Calculated properties

At the r2SCAN+rVV10 level, a ferroelectric Pca2_1 ZrO2(111) film sandwiched between Ru(0001) electrodes under short-circuit conditions (6 cation planes thick, hcp Ru strained to fit the film, abrupt single-domain model, polarization counted from cubic fluorite, with 1/2 N added for each outermost cation at its top interface, polarized away from the top interface, at the interface that the polarization points away from) (remark: not checked against measurements) shows an areal density of contacts from the film's Zr to the electrode's Ru of 26.3 per nm², a shortest length of contacts from the film's Zr to the electrode's Ru of 3.07 Å and a mean length of contacts from the film's Zr to the electrode's Ru of 3.52 Å.